C (space group Fd-3m), Be on C's site next to interstitial H, charge -1, Cs symmetry / RPBE at r2SCAN's lattice / d(H–C) at the defect: 1.164 Å / d(Be–H) at the defect: 1.219 Å
isolated neutral V–Bi diatomic system, lowest-energy state found, zero impact parameter, as a function of c.m. collision energy / scalar-relativistic LDA (remark: not checked against measurements) / turning-point distance for a collision energy of 300 eV: 0.897 Å / turning-point distance for a collision energy of 1000 eV: 0.655 Å / turning-point distance for a collision energy of 3000 eV: 0.470 Å
free-standing (001) slab of antipolar orthorhombic (Pbca) ZrO2 with 6 cation layers, orientation referred to a 10.1 Å × 5.3 Å × 5.1 Å cell, in-plane strain ε_xx = ε_yy = -1.5%, uncovered faces / r2SCAN+rVV10 (remark: not checked against measurements) / average bond length d_avg of surface O coordinated to 2 metal atoms: 2.00 Å / average Bader charge of 2-fold coordinated surface O: -1.27 e / average bond length d_avg of surface O coordinated to 3 metal atoms: 2.13 Å / average Bader charge of 3-fold coordinated surface O: -1.32 e / average bond length d_avg of surface O coordinated to 4 metal atoms: 2.23 Å / average Bader charge of 4-fold coordinated surface O: -1.36 e
gas-phase reaction WCl3 → WCl2 + Cl / ωB97M(2)//PBE0-D3(BJ) (remark: a ground state's spin is unsure) / reaction enthalpy at 298 K: 429.1 kJ/mol
CdTe (space group F-43m), 30° Shockley partial, Burgers vector 1/6⟨112⟩, line along ⟨110⟩, glide plane (111), lowest core structure found, dipole array with cores 22 Å apart / DFT-r2SCAN (remark: not checked against measurements) / smallest bond angle in the tellurium-core dislocation structure: 84 ° / maximum bond angle at the Te core: 134 ° / min. ΔV_Voronoi/V_bulk, Te core: -3.4 % / max[(V_Voronoi − V_bulk)/V_bulk] over atoms at the Te core: 6.8 %
B/P co-doped amorphous silica (3 B and 2 P per 14 Si, Si28B6P4O75 supercell), one triplet O2 molecule, at one cell's bottleneck, in a ring of 4 Si, 1 B, 2 P and 7 O atoms, centred 1.82 Å from the nearest atom of the undisturbed glass, closest contact O to O 2.43 Å / transition-state theory on r2SCAN+rVV10 (remark: not checked against measurements; the glass is a bond-switching model; the search can miss sites where the gas takes an electron or reacts; uncertain by an order of magnitude or more; a real film may be far more permeable) / decadic logarithm of the gas permeability coefficient in mol·m⁻¹·s⁻¹·Pa⁻¹ for that cell at infinite dilution and 25 °C: -34.0 / decadic logarithm of the gas permeability coefficient in mol·m⁻¹·s⁻¹·Pa⁻¹ for that cell at infinite dilution and 200 °C: -27.2 / decadic logarithm of the gas permeability coefficient in mol·m⁻¹·s⁻¹·Pa⁻¹ for that cell at infinite dilution and 400 °C: -23.7 / decadic logarithm of the gas permeability coefficient in mol·m⁻¹·s⁻¹·Pa⁻¹ for that cell at infinite dilution and 900 °C: -20.0
gas-phase ion-pair formation e⁻ + ZnH(OEt) → ZnH⁻ + OEt⁺ (rearranged) + e⁻ / PBE0-D3(BJ)//ωB97X-D3(BJ) (remark: not checked against measurements) / reaction threshold energy from thermochemistry at 0 K: 9.11 eV
clean TiN(100), bis(ethylcyclopentadienyl)ruthenium adsorbed on a full inhibitor layer of butanethiol (bound by BuSH → C4H9S* + ½ H2; 5.6 per nm²), surface cell area 1.78 nm² / transition-state theory on optB88-vdW//r2SCAN+rVV10 (remark: not checked against measurements; its electronic state is in doubt; the reference layer relaxed to a lower form; with estimated vibrations) / decadic logarithm of the molecular desorption rate constant in s⁻¹ at 150 °C: 12.2